At the r2SCAN level, interstitial O at the (103)[010] symmetric tilt grain boundary in C11b MoSi₂ (lowest-energy interstitial site, one solute atom per 0.99 nm²) (remark: not checked against measurements) shows an E_seg relative to a bulk MoSi₂ interstitial site (negative = bound) of -1.35 eV.